[r2SCAN meta-GGA] amorphous InGaZnO4, O atom (bonded to 2 In and 1 Ga; 3.87 Å from the defect) at an O vacancy (charge +2; the missing O was bonded to 3 In; nearest metals In at 2.1 Å, In at 2.2 Å, In at 2.2 Å, Zn at 3.0 Å and In at 3.2 Å) (remark: such values missed their lab check; a learned potential made the glass): nuclear quadrupole coupling constant C_Q of ¹⁷O = 5.67 MHz, asymmetry η_Q of the quadrupole coupling tensor = 0.49
[ωB97M-V//ωB97X-D3(BJ)] gaseous Ru(CO)2⁺, cation of: dicarbonylruthenium: spin multiplicity of the ground state = 2
[transition-state theory on ωB97M-V//PBE0-D3(BJ)] gas-phase reaction SnCl3(NHEt) → SnCl3(NH2) + C2H4 (remark: not checked against measurements): log10 of the high-pressure-limit rate constant in s⁻¹ at 200 °C = -19.8, log10 of the high-pressure-limit rate constant in s⁻¹ at 300 °C = -13.9, log10 of the high-pressure-limit rate constant in s⁻¹ at 400 °C = -9.8
[optB88-vdW//rev-vdW-DF2] *CH3N → *CH3 + *N on the Co/Si-terminated CoSi(100) facet (remark: not checked against measurements): ΔE_r (each adsorbed species calculated separately) = 0.37 eV
[transition-state theory on r2SCAN+rVV10] borophosphosilicate glass with three B and two P to 14 Si (modelled as Si28B6P4O75), reaction Si-O + H2O → Si-OH + H-O of one molecule with one Si-O bond, at one 1.62 Å bond picked for a low transition state, with the attacked Si bonded to 4 O, and the leaving O to 2 Si at an angle of 144° to the bond (remark: not checked against measurements; the glass is a bond-switching model; no tunnelling or back reaction): log₁₀(k_0/s⁻¹) at 25 °C, with the zero-point term absorbed into the prefactor k_0 = 13.0, log10 of the rate constant in s⁻¹ from the pre-reaction complex at 400 °C = 5.1, log₁₀ of the pseudo-first-order rate constant per bond in s⁻¹, in equilibrium with gas at 1 bar and 400 °C = 1.9, log₁₀(k_0/s⁻¹) at 400 °C, with the zero-point term absorbed into the prefactor k_0 = 11.8, log10 of the rate constant in s⁻¹ from the pre-reaction complex at 900 °C = 7.6, log₁₀ of the pseudo-first-order rate constant per bond in s⁻¹, in equilibrium with gas at 1 bar and 900 °C = 3.3
[r2SCAN molecular dynamics] bare α-quartz SiO2(0001), closed by siloxane bridges, recoil ejection of O from the surface, kick along the outward normal to the O atom, which has 2 O-Si bonds to the surface and is outermost, 1.44 nm² cell at 0 K (remark: not checked against measurements): estimated outward kinetic energy of the ejected O atom after a recoil of 10.5 eV = 0.07 eV, estimated outward kinetic energy of the ejected O atom after a recoil of 12.94 eV = 3.10 eV
[DFT (PBEsol)] single Ru adatom on 1L-MoS2, unreacted with the surface (remark: the same calculation in r2SCAN+rVV10 missed its lab check): energy released on adsorbing a free atom from vacuum (positive if exothermic) = 3.76 eV
[B2GP-PLYP-D3(BJ)//ωB97X-D3(BJ)] gas-phase dissociative ionization e⁻ + guan → CH3CHNC(N(CH3)2)NCH(CH3)2⁺ + CH3 + 2 e⁻, parent molecule: the neutral radical of the N,N'-diisopropyl-2-dimethylamidoguanidinato ligand (remark: not checked against measurements): 0 K thermochemical limit for the reaction = 8.01 eV
[HSE06 hybrid DFT] bixbyite In2O3, H in an interstitial position neighboring an O self-interstitial, charge 0, spin 1/2, about C1 symmetry, nucleus: O with 4 In at 2.16 to 2.22 Å, 2.52 Å from the atom with the most spin (remark: this charge is never the stable one): smallest-magnitude principal value of the ¹⁷O hyperfine tensor = -6.69 MHz, intermediate-magnitude principal value of the ¹⁷O hyperfine tensor = -6.83 MHz, largest-magnitude principal value of the ¹⁷O hyperfine tensor = -56.0 MHz, core contribution to the ¹⁷O Fermi contact term = 14.0 MHz
[r2SCAN meta-GGA] amorphous In-Zn oxide (In:Zn = 1:2), Zn atom (bonded to 4 O; 2.65 Å from the defect) at interstitial H (charge -1; as H on metal; nearest metals Zn at 1.6 Å, In at 1.9 Å, Zn at 2.7 Å, Zn at 2.8 Å and Zn at 2.8 Å) (remark: such values missed their lab check; a learned potential made the glass; the structure isn't a minimum in HSE06; usually not the lowest form at this charge): C_Q(⁶⁷Zn) = 16.6 MHz, asymmetry η_Q of the quadrupole coupling tensor = 0.11
[HISS] Si dangling bond (three O back bonds) near the SiO2/Si(001) interface (model 2), 2.6 Å into the amorphous SiO2 from interface 1, total charge 0, reaction: Si-H → bare Si + H on a nearby anion (remark: one path at one site in one model; the same calculation in HSE06 missed its lab check): forward energy barrier = 3.93 eV
[r2SCAN + Boltzmann transport with a constant mean free path] Lu4Rh7Ge6 (lutetium rhodium germanide) in Im-3m, No. 229, r2SCAN structure (remark: not checked against measurements): transverse orbital magnetoresistance ratio averaged over three axes for field times mean free path of 100 T nm = 2.7 %, transverse orbital magnetoresistance ratio averaged over three axes for field times mean free path of 1000 T nm = 60 %, orbital Δρ_∥/ρ_0 averaged over three axes at Bℓ = 100 T·nm = 1.3 %, orbital Δρ_∥/ρ_0 averaged over three axes at Bℓ = 1000 T·nm = 19 %
[DD-PBE0 on HSE06 geometries] rutile (TiO2), Fe replacing Ti, charge +2, spin 2, about Cs symmetry, nucleus: O with 1 Fe at 1.90 Å and 2 Ti at 2.21 to 2.23 Å, 1.9 Å from the atom with the most spin: ¹⁷O Fermi contact term = -11.2 MHz, ¹⁷O dipolar hyperfine coupling T (A∥ = a_iso + 2T) = -28.3 MHz, oxygen-17 quadrupole coupling constant (QCC) = -9.57 MHz, integrated spin magnetization in the atom's Voronoi volume = 0.734 electrons
[scalar-relativistic CCSD(T)] isolated system of one neutral lithium atom and one neutral titanium atom, lowest electronic state found, spin-unrestricted (remark: unlike r2SCAN's): N↑ − N↓ at 0.125 Å separation = 1, N↑ − N↓ at 1.1 Å separation = 1, N↑ − N↓ at 1.2 Å separation = 1, N↑ − N↓ at 1.3 Å separation = 1
[r2SCAN-D4//ωB97X-D3(BJ)] gas-phase reaction MoO2Br2 + SiH(NH2)3 → MoH(O)2Br + SiBr(NH2)3, second reactant: a molecular model of a hydride on nitride; surface modeled: silicon nitride (remark: not checked against measurements): enthalpy of reaction at 298 K = 32.9 kJ mol⁻¹
[PBEsol ΔSCF on r2SCAN+rVV10 geometries] NiSi(010) (clean surface, Pnma indexing, b = shortest axis), O atom (in C4H10AlO; bonded to C and Al, and to Si of the surface) of reacted AlMe2(OiPr) (split into C4H10AlO (on Ni and Si) and CH3 (on Si)), coverage 0.44 per nm² (remark: its lab check passed, but had no case like this; the thin slab distorts; the surface is metastable, as it has a lower form; other products may be lower): O 1s core-level binding energy relative to E_F (calibrated against one experimental peak) = 532.61 eV
[CCSD(T)//ωB97X-D3(BJ)] the gas-phase dissociative electron attachment e⁻ + GaCl(OH)2 → Ga(OH)2⁻ + Cl (remark: not checked against measurements): 0 K thermochemical limit for the reaction = 2.22 eV
[DFT-LDA] rutile TiO2, (100) film strained 25% of the way to the lattice of IrO2, space group P42/mnm, the ideal rutile cell's axes, single domain at 0 K and fixed strain (remark: the same calculation in r2SCAN+rVV10 missed its lab check; functionals disagree on whether it's polar; undoped rutile TiO2 comes out much too soft): out-of-plane differential permittivity averaged over fields from −1 to +1 MV/cm = 219, out-of-plane polarization change ΔP_⊥ under an applied field of 1 MV/cm = 19.34 μC/cm2, stored energy density at an out-of-plane field of 1 MV/cm = 8.38 J/cm³
[r2SCAN+SOC] cubic Laves phase HfMo2 (remark: not checked against measurements): electron-phonon coupling constant λ = 0.276, transport electron-phonon coupling constant λ_tr = 0.284, ω_ln (log-averaged phonon frequency) = 18.6 meV
[scalar-relativistic LDA] isolated system of one neutral zinc atom and one neutral molybdenum atom, lowest electronic state found, relative to the separate atoms (remark: not checked against measurements): V(r = 1.3 Å) = 34.79 eV, V(r = 1.4 Å) = 22.75 eV, V(r = 1.5 Å) = 15.04 eV, V(r = 1.6 Å) = 9.828 eV, V(r = 1.8 Å) = 4.021 eV, V(r = 2 Å) = 1.259 eV
[ωB97X-D3(BJ)] gaseous GeCl2(OH)2⁻, doublet, anion of: dichlorodihydroxygermane: bond angle ∠(O–Ge–O) = 109 deg
[ωB97M-V//ωB97X-D3(BJ)] I⁻ formation from gas-phase PtI2⁻ by neutral loss of PtI (remark: not checked against measurements; unsure, as CCSD(T) disagrees): dissociation energy D_0 = 2.99 eV
[HSE06 hybrid DFT] H_i defect in amorphous Ga-Zn oxide, cation ratio Ga:Zn = 1:2, 156-atom sample no. 4, Fermi level at the conduction band minimum, against ½H2 (remark: a learned potential made the glass; not checked against measurements): formation energy of the energetically most favourable site, charge +1 = -0.74 eV, energy of formation at the most favourable site (charge -1, only the hydride included at -1) = 0.24 eV, defect formation energy at the lowest-energy site (q = -1, OH beside two trapped electrons) = 0.30 eV
[RPBE ΔSCF on r2SCAN+rVV10 geometries] bare Ru(0001), C atom (bonded to 3 H and Al, and to Ru of the surface; one of 2 alike) of intact adsorbed AlMe2(OiPr), coverage 0.99 per nm² (remark: its lab check passed, but had no case like this; at best metastable, as a reacted form is lower): C 1s core-level binding energy relative to E_F (calibrated against one experimental peak) = 283.51 eV
[DFT-LDA] perovskite compound CaTiO3, (111) film at +2% biaxial strain, space group Pc, pseudocubic axes a ≤ b ≤ c, single domain at 0 K and fixed strain (remark: the same calculation in r2SCAN+rVV10 missed its lab check; the cell is polar, so this may be a frozen ferroelectric's response; r2SCAN+rVV10 overestimates undoped CaTiO3's permittivity): out-of-plane differential permittivity averaged over fields from −1 to +1 MV/cm = 214, polarisation response to a 1 MV/cm field normal to the film, in the less polarisable sense = 17.48 μC/cm2, energy-storage density W at 1 MV/cm normal to the film in the stiffer sense = 7.28 J/cm³
[r2SCAN+rVV10] short-circuited CoSi2(001)/Hf0.5Zr0.5O2(001)/CoSi2(001) capacitor with a ferroelectric Pca2_1 film and Si-terminated electrodes, 12 cation planes thick, ordered alloy, fluorite-type CoSi2 strained to fit the film, abrupt single-domain model, polarization counted from cubic fluorite (remark: this method missed its lab check; the electrode is strained by up to 5.1%; includes any change in the interface's bonding): electron barrier change ΔΦ_n upon polarization switching (away from the electrode minus toward it) = 0.03 eV, electron barrier change ΔΦ_n upon switching, scaled to the thick-film limit (polarization away from the electrode minus toward it) = 0.03 eV, effective screening length of the metal–ferroelectric interface = 0.002 Å
[HSE06 hybrid DFT] Y/V co-substituted ZrO2 (monoclinic, P21/c) with cation fractions of 9.38% and 9.38%, respectively, stress-free, one quasi-random Zr26Y3V3O64 cell: mean static dielectric constant at fixed strain = 22.2, lowest principal static κ at fixed strain = 17.3, median principal value of the static relative permittivity tensor, constant strain = 23.1, largest principal static dielectric constant at fixed strain = 26.1
[PBEsol (partly with r2SCAN force constants) + T-matrix and Boltzmann transport] wurtzite BeO in P63mc, interstitial H, charge -1, no free-carrier scattering, averaged over directions (remark: the same calculation in r2SCAN missed its lab check on dopants that give free carriers; the defect's scattering is probably a little low): defect concentration for a 10% reduction in lattice thermal conductivity at 300 K = 1e+19 cm^-3, defect concentration for a 50% reduction in lattice thermal conductivity at 300 K = 1.4e+20 cm^-3
[DD-RSH-CAM] Ge, Mn in an interstitial position (remark: an unsure finite-size correction; a lower state may be missing; spin-orbit coupling matters here, and is left out; a less sure level; may be too deep; less sure for a partly filled d or f shell; this method missed its lab check): (2+/+) defect level above the top of the valence band = 0.67 eV, (2+/+) defect level below the bottom of the conduction band = 0.04 eV
[HSE06-D3(BJ)//r2SCAN+rVV10] otherwise hydrogen-terminated 4H-SiC(000-1) surface with steps one bilayer high, reaction PH2* → PH* + H* (decomposition of an adsorbed fragment; the group's H moves to a surface Si atom that is two bonds from its site) at two neighbouring atoms of a step's edge (Si-PH2 and bare Si), 2.62 nm² cell (remark: r2SCAN+rVV10 missed its lab check on barriers): energy barrier = 0.40 eV, reverse barrier = 0.72 eV
[r2SCAN ΔSCF on r2SCAN+rVV10 geometries] AlN(0001) with its top Al layer fully capped by NH2 and NH3 in a 3:1 ratio, Ga atom (bonded to 3 C, and to N of the surface) of intact adsorbed GaMe3, coverage 1.00 per nm² (remark: its lab check passed, but had no case like this; the slab has an unscreened polarization field; the slab's own field lowers the top's lines by roughly 0.55 eV against the substrate's; its calibration, in a metal, may not carry over): Ga 2p3/2 XPS peak position on a binding-energy scale zeroed at the adsorbate-free surface's vacuum level and calibrated with one measured line = 1120.43 eV
[r2SCAN with semicore states] indium gallium oxide (amorphous, 2 In per 1 Ga), In atom (bonded to 6 O at 2.10 to 2.47 Å), defect-free, quenched sample 1 (remark: such values missed their lab check, which had only other elements; a learned potential made the glass): QCC C_Q for In-115 = 226 MHz